Computed values

* CsLiFeCrV2O9 (No. 11): r2SCAN meta-GGA bulk modulus K 39 GPa